Computed values

When the reaction O-[C3H9Si]* + Hf(NMe2)4 → O-Hf(NMe2)3* + [C3H9Si]NMe2 (Hf(NMe2)4 = tetrakis(dimethylamido)hafnium) at a full inhibitor layer of (diethylamino)trimethylsilane (bound by SiMe3(NEt2) + H* → SiC3H9* + C4H11N; 2.5 per nm²), less one molecule per cell, on amorphous HfO<sub>2</sub> surface with an OH density of 6.7 nm⁻² (surface cell area 1.19 nm²) is calculated with HSE06-D3(BJ)//r2SCAN+rVV10 (remark: not checked against measurements; an unconfirmed saddle; one patch of a glass that a learned potential made; other bonds change too), the E<sub>TS</sub> relative to the separated reactants is 0.30 eV and the energy barrier with respect to the adsorbed state is 1.55 eV.
We ran rev-vdW-DF2//r2SCAN+rVV10 on the reaction O-H* + HfCp2Cl2 → O-Hf(C5H5)Cl2* + CpH (HfCp2Cl2 = dichlorobis(cyclopentadienyl)hafnium) at a full inhibitor layer of bis(dimethylamino)dimethylsilane (bound by SiMe2(NMe2)2 + H* → SiC4H12N* + C2H7N; 2.1 per nm²), less one molecule per cell, on amorphous SiO<sub>2</sub> surface with an OH density of 4.1 nm⁻² (surface cell area 1.45 nm²) (remark: not checked against measurements; one patch of a glass that a learned potential made; the reference layer relaxed to a lower form; the slab has a lower form) and found that its E<sub>TS</sub> relative to the separated reactants is 0.77 eV, its energy barrier with respect to the adsorbed state is 1.58 eV, its E<sub>TS</sub>(inhibited) − E<sub>TS</sub>(uninhibited), each at its best site is 0.56 eV, its reaction energy from the separated reactants to the adsorbed products is -0.77 eV and its reaction energy between isolated reactants and isolated products is -0.36 eV.
When the reaction Mo(cht)(CO)3 → Mo(cht)(CO)3* (between the inhibitors; Mo(cht)(CO)3 = tricarbonyl(cycloheptatriene)molybdenum) at a full inhibitor layer of bis(dimethylamino)dimethylsilane (bound by SiMe2(NMe2)2 → SiC4H12N* + C2H6N*; 1.3 per nm²) on bare W(110) slab (surface cell area 1.48 nm²) is calculated with r2SCAN+rVV10 (remark: not checked against measurements; the inhibitors move aside, over an unknown barrier; the top may be a constrained point on the way into the layer), the E<sub>TS</sub> relative to the separated reactants is 0.83 eV and the energy barrier with respect to the adsorbed state is 1.45 eV.
When the reaction Si-N + H2O → Si-OH + H-N of one molecule with one Si-N bond in Si<sub>4</sub>O<sub>5</sub>N<sub>2</sub> in non-crystalline form (on average for 3 bonds taken as representative) is calculated with r2SCAN+rVV10 (remark: barely checked against measurements; a learned potential made the glass; probably about 0.2 eV too low, to judge by coupled cluster on molecules; at some sites the attacked bond doesn't fully break; at some sites a higher saddle may lie on the way), the reaction barrier measured from the free molecule and the empty glass is 1.34 eV.
We ran optB88-vdW//r2SCAN+rVV10 on the reaction Ru(tmm)(CO)3 → Ru(tmm)(CO)2* + CO* (Ru(tmm)(CO)3 = tricarbonyl(trimethylenemethane)ruthenium) at a full inhibitor layer of methanesulfonic acid (bound by MeSO3H → CH3SO3* + ½ H2; 5.7 per nm²) on bare Ru(0001) slab (surface cell area 1.57 nm²) (remark: not checked against measurements; a structure isn't fully relaxed; an inhibitor lifts off the surface, over an unknown barrier; from a constrained structure, not a true saddle; includes a rearrangement of the surface; the inhibitors move aside, over an unknown barrier) and found that its E<sub>TS</sub> relative to the separated reactants is 4.12 eV, its energy barrier with respect to the adsorbed state is 4.64 eV and its E<sub>TS</sub>(inhibited) − E<sub>TS</sub>(uninhibited), each at its best site is 7.27 eV.
We ran optB88-vdW//r2SCAN+rVV10 on the reaction O-[C6H11]* + MoO2Cl2 → O-MoOCl2(O[C6H11])* at a full inhibitor layer of 3-hexyne (bound by hexyne + H* → C6H11*; 2.7 per nm²) on amorphous MoO<sub>3</sub> with an OH density of 4.1 nm⁻², as a model of native Mo oxide (surface cell area 1.46 nm²) (remark: not checked against measurements; one patch of a glass that a learned potential made) and found that its E<sub>TS</sub> relative to the separated reactants is 0.51 eV, its energy barrier with respect to the adsorbed state is 1.29 eV and its reaction energy from the separated reactants to the adsorbed products is -0.89 eV.
We ran optB88-vdW//r2SCAN+rVV10 on the reaction Ru(PhEt)(Et-chd) → C16H21Ru* + H* (by C-H scission; Ru(PhEt)(Et-chd) = (1-ethyl-1,4-cyclohexadiene)(ethylbenzene)ruthenium) on bare Mo(110) (1.12 nm² cell) (remark: r2SCAN+rVV10 missed its lab check on barriers; crowded by its periodic images) and found that its E<sub>TS</sub> relative to the separated reactants is -3.71 eV.
We ran rev-vdW-DF2//r2SCAN+rVV10 on the reaction [C6H12S]H* + RuO4 → [C6H12S]ORuO2(OH)* at a full inhibitor layer of hexanethiol (bound by HexSH → C6H13S* + ½ H2; 6.1 per nm²) on bare Cu(111) slab (surface cell area 1.48 nm²) (remark: not checked against measurements; the top may be a constrained point on the way into the layer) and found that its E<sub>TS</sub> relative to the separated reactants is 1.19 eV.